Calculated properties

Compound	System	Method	Remark	Electron affinity of the P+ face measured from the bulk E_C [eV]	Electron affinity (EA) based on the bulk conduction band edge, on the face with negative polarisation charge [eV]
polar o-phase (Pca21) Hf0.5Zr0.5O2 (101) film with 8 layers of metal ions and vacuum on both sides	c is the polar axis, cation planes alternate between Hf and Zr, in-plane strain +1.5% (biaxial), nothing adsorbed	HSE06 on r²SCAN+rVV10 geometries	not checked against measurements; it may have no barrier to the lower form; only metastable; the k-mesh can miss a band edge	0.76	2.50